| Compound | Space group | Functional | D_calc [g/cc] | E_hull (compound itself excluded from the hull) [meV/atom] | Cohesion energy [eV atom⁻¹] | expt. |
|---|---|---|---|---|---|---|
| CdTe | P-3m1 | PBE | 5.32 | 87 | 1.96 | CdTe (F-43m): density 5.854 g/cm³ (single crystal, 293 K), cohesive energy 96 kcal/mol (four-coordinate structure) |